Computed values

formula  space group  system  method  remark  result
calcium magnesium nitride  P-3m1  electrons as charge carriers  r2SCAN + SOC  -  900 K Seebeck coefficient when doped to 1e+18 carriers per cubic centimeter -632 μV/K; 900 K Seebeck coefficient when doped to 1e+19 carriers per cubic centimeter -438 μV/K; 900 K Seebeck coefficient when doped to 1e+20 carriers per cubic centimeter -266 μV/K; 900 K Seebeck coefficient when doped to 1e+21 carriers per cubic centimeter -124 μV/K
PdMg₂Sr  Cmcm  -  r2SCAN  without LO-TO splitting  highest Γ-point phonon frequency 248 cm⁻¹
Sn₅Bi₂S₈  P-3m1  -  HSE06 + SOC  -  undoped electrical conductivity over relaxation time at 300 K 3.2 ×10¹⁸ per Ω m s; undoped electrical conductivity over relaxation time at 600 K 5.2 ×10¹⁸ per Ω m s; undoped electrical conductivity over relaxation time at 900 K 7.5 ×10¹⁸ per Ω m s
ErLiGe  P-62m  electrons as charge carriers  r2SCAN + SOC  The undoped crystal's own electrons and holes change the coefficient by 10 μV/K or more up to 10²⁰ per cm³ at 300 K, up to 10²⁰ at 600 K and up to 10²⁰ at 900 K, and the second set's often at heavier doping and lower temperature too. Those values hang on the overlap, and on giving electrons and holes the same relaxation time. r2SCAN can close a real gap. In the DFT code and without spin-orbit coupling, HSE06 gives these bands no gap  600 K Seebeck coefficient when doped to 1e+18 carriers per cubic centimeter -31 μV/K; 600 K Seebeck coefficient when doped to 1e+19 carriers per cubic centimeter -34 μV/K; 600 K Seebeck coefficient when doped to 1e+20 carriers per cubic centimeter -53 μV/K; 600 K Seebeck coefficient when doped to 1e+21 carriers per cubic centimeter -30 μV/K
rubidium metavanadate  Pbcm  electrons as charge carriers  HSE06 + SOC  The electrons are so heavy that they may hop rather than move in bands, which the calculation assumes  300 K Seebeck coefficient when doped to 1e+18 carriers per cubic centimeter -729 μV/K; 300 K Seebeck coefficient when doped to 1e+19 carriers per cubic centimeter -531 μV/K; 300 K Seebeck coefficient when doped to 1e+20 carriers per cubic centimeter -337 μV/K; 300 K Seebeck coefficient when doped to 1e+21 carriers per cubic centimeter -172 μV/K
HfTaP₃O₁₂  R3c  -  r2SCAN  signs depend on the cell's orientation  d33 coefficient for second-harmonic generation -1.32 pm/V; d22 coefficient for second-harmonic generation 0.75 pm/V; d31 coefficient for second-harmonic generation 0.45 pm/V
strontium hexafluorozirconate  Cmme  -  HSE06  -  clamped-ion dielectric permittivity ε(∞) 2.31; refractive index (RI) 1.52; birefringence 0.010; R (below Eg) 0.042; high-frequency polarizability α∞ 7.99 Å³ per formula unit
LiGeBO₄  I-4  -  r2SCAN  signs depend on the cell's orientation  electrooptic constant r51 -1.21 pm/V; electrooptic constant r13 -1.17 pm/V; electrooptic constant r41 0.44 pm/V; electrooptic constant r63 0.16 pm/V
Ga₃ScN₄  Cm  -  r2SCAN  signs depend on the cell's orientation  ionic contribution to the electro-optic coefficient r23 -0.52 pm/V; ionic contribution to the electro-optic coefficient r42 -0.43 pm/V; ionic contribution to the electro-optic coefficient r13 -0.14 pm/V; ionic contribution to the electro-optic coefficient r51 -0.19 pm/V; ionic contribution to the electro-optic coefficient r53 -0.43 pm/V; ionic contribution to the electro-optic coefficient r31 -0.32 pm/V
Ba2In2O5  Pmm2  -  r2SCAN  -  elastic constant C11 196 GPa; elastic constant C12 84.3 GPa; elastic constant C13 74.6 GPa; elastic constant C22 177 GPa; elastic constant C23 76.4 GPa; elastic constant C33 144 GPa
cadmium indium selenide  I-42m  -  HSE06 + SOC  -  Seebeck coefficient S of the undoped material at 900 K -601 μV/K
GaSbO4  Cmmm  -  r2SCAN  without LO-TO splitting  highest Γ-point phonon frequency 795 cm⁻¹